First-principles data

With r²SCAN+rVV10, we obtain for cubic ordered Cd0.75Zn0.25Se (P-43m) (temperature: 300) a lattice thermal conductivity κ_L in the c direction at 300 K from the phonon BTE with the r2SCAN functional of 4.86 W/(m·K).

With AMSET without the carriers' screening of phonons (r²SCAN's bands fitted to HSE06's, with spin-orbit coupling), we obtain for rhombohedral Bi2GeTe4 (R-3m) (temperature: 600, bands: hse06, carriers: holes, doping: 19) a fraction of hole scattering due to polar phonons in the pure crystal at 600 K of 85 %, a polar optical phonon scattering rate of holes in the pure crystal at 600 K of 109.2 per ps, a p-type conductivity at p = 10¹⁹ cm⁻³ and 600 K (AMSET) of 112 S/cm and an AMSET-predicted Seebeck coefficient α at n_h = 10¹⁹ cm⁻³ and T = 600 K of 219 μV K⁻¹.

Calculations on PtGaSi (Cmce) with r2SCAN yield a formation energy from the elements of -0.52 eV per atom.

With r2SCAN, we obtain for trigonal Fe3Ge3V2 (P-31m) a maximum on-site magnetic moment of 2.87 Bohr magnetons, a magnetisation μ_0M of 0.86 T and an absolute DOS spin polarization at E_F of 35 %.

Calculations on orthorhombic BaIn2Te4(021) surface (Cccm) with r²SCAN+rVV10 (remark: may be polar) yield a surface formation energy of 0.46 J m⁻².

With r2SCAN, we obtain for orthorhombic N5Ta2V (Cmcm) a formation energy from the elements of -1.02 eV per atom.

Calculations on tetragonal As2SeSi2SnZn2(113) surface (P-4m2) with r2SCAN yield a surface formation energy of 0.71 J m⁻².

Calculations on orthorhombic GeSbSe (Pnna) (temperature: 600, bands: hse06, carriers: electrons, doping: 19) with AMSET without the carriers' screening of phonons (r²SCAN's bands fitted to HSE06's, with spin-orbit coupling) yield a 1/τ_POP (electrons, pure crystal, 600 K) of 82.8 per ps and a Seebeck coefficient calculated with AMSET at 600 K and an electron concentration of 10¹⁹ cm⁻³ of -366 μV K⁻¹.

Calculations on monoclinic Hg3O6V2 (P2_1/c) with HSE06 yield a N_v*K* for holes (HSE06) of 1.3, a hole mass m_h along the lowest-mass direction with the HSE06 hybrid functional of 0.46 m₀, a m_h* in the heaviest direction (HSE06) of 3.27 m₀, a smallest HSE06 direct gap between the top two valence bands near the band edge of 1.29 eV, an assured hole complexity factor calculated with the HSE06 hybrid functional of 1.3 and an assured hole density-of-states effective mass (HSE06) of 1.04 m₀.

Calculations on cubic CoPRh (F-43m) with r2SCAN yield an average volume per atom of 12.6 Å³ per atom.

With r2SCAN, we obtain for orthorhombic ordered Mg2.5Zn0.5Sb2 (I2_12_12_1) a lattice thermal conductivity along the a axis at 300 K from the Boltzmann transport equation with r2SCAN of 1.80 W/(m·K), a phonon thermal conductivity along b at 300 K from r²SCAN Boltzmann transport calculations of 1.73 W/(m·K), a lattice thermal conductivity κ_L in the c direction at 300 K from the phonon BTE with the r2SCAN functional of 1.82 W/(m·K), a phonon mean free path at 50% cumulative lattice thermal conductivity at 300 K (BTE, r2SCAN) of 89.4 nm, an average lattice thermal conductivity κ_L at 300 K without isotope scattering (Boltzmann transport equation, r2SCAN) of 1.79 W/(m·K) and a Γ_4ph/Γ_total of heat-carrying phonons at 300 K (r2SCAN, BTE) of 10.2 %.

With HSE06, we obtain for hexagonal beryllium monosulfide (P6_3/mmc) an average volume per atom of 12.2 Å³ per atom.

With HSE06, we obtain for Cu3Nb2O8 (P-1) a thermal-conductivity-weighted median phonon mean free path at 300 K from HSE06 BTE calculations of 31.4 nm, a 4-phonon scattering normalised by total scattering for heat-transporting modes at 300 K (phonon Boltzmann equation, HSE06 hybrid DFT) of 8.0 % and a bulk-normalised phonon thermal conductivity κ_ph/κ_ph,bulk at grain size d = 50 nm and T = 300 K (HSE06) of 61 %.

Calculations on tetragonal BeCu2S4Si (I-4) (temperature: 300, mass of: Cu, mass: 7.0) with Boltzmann equation in r²SCAN, with Cu's mass set to 7 yield a wave-like tunneling fraction of the lattice thermal conductivity at 300 K from the Boltzmann transport equation in r2SCAN with the mass of one element altered of 0.24 %, a 4-phonon to total scattering rate ratio τ_4ph⁻¹/τ_tot⁻¹ for heat-carrying modes with one element's mass rescaled (phonon BTE, r2SCAN, 300 K) of 10.7 %, a phonon MFP at 50% κ_L accumulation at 300 K from the r2SCAN BTE with the atomic mass of one element modified of 237.3 nm, a κ_L along a at 300 K (BTE, r2SCAN, one element's mass modified) of 41.59 W/(m·K), a κ_L along b at 300 K (r2SCAN, phonon BTE, modified mass for one element) of 41.59 W/(m·K) and a κ_L along c at 300 K (r2SCAN BTE, mass of one atomic species changed) of 45.75 W/(m·K).

With r²SCAN+U, we obtain for KFe(SeO3)2 (R-3) a maximum on-site magnetic moment of 4.05 Bohr magnetons, a magnetisation μ_0M of 0.00 T and an energy gain of the FM state over the most stable alternative spin configuration of -18 meV per magnetic atom.

Calculations on rhombohedral Ca2MgTe3 (R-3m) with r²SCAN+rVV10 yield a magnetic moment of 0.00 Bohr magnetons per atom.

With r²SCAN+rVV10, we obtain for the (0001) surface of Bi4CuSnIr7Se11 (R3) (remark: may be polar) a surface formation energy of 1.35 J m⁻².

With r²SCAN+rVV10, we obtain for Li8InGa7Te16 (P2) a computed energy band gap of 0.88 eV.

Calculations on KCaWReO8 (P2/c) (temperature: 300) with Boltzmann equation in the hybrid HSE06 yield a HSE06 lattice thermal conductivity κ_lat at 300 K, averaged over x, y and z of 0.91 W/(m·K), a lattice thermal conductivity along the least conductive direction at 300 K (BTE, HSE06) of 0.54 W/(m·K), a κ_L,max/κ_L,min at 300 K (HSE06, BTE) of 2.21, a phonon ⟨Γ/ω⟩ at 300 K (HSE06, BTE) of 5.53 % and a coherence fraction κ_C/κ_L at 300 K (HSE06, BTE) of 34.29 %.

With r2SCAN, we obtain for hexagonal GeRh3Sn2 (P-6) a magnetic moment of 0.00 Bohr magnetons per atom.

Calculations on monoclinic CuO4PbSiTl (P2_1) with HSE06 yield a lattice contribution to the thermal conductivity at 300 K, maximum over all directions (Boltzmann transport, HSE06) of 0.58 W/(m·K).

Calculations on orthorhombic BiIrSe3 (Pnma) (temperature: 600, bands: hse06, carriers: electrons, doping: 19) with r²SCAN's bands fitted to HSE06's (with spin-orbit coupling) yield a HSE06 band gap of the underlying bands, including spin–orbit coupling of 0.67 eV.

Calculations on orthorhombic ordered K0.5Li0.5C (Pnma) with r²SCAN+rVV10 yield a computed minimum direct band gap of 4.24 eV.

With r²SCAN+rVV10, we obtain for monoclinic BaS8Sn7(11-1) surface (Cm) a surface formation energy of 0.47 J m⁻².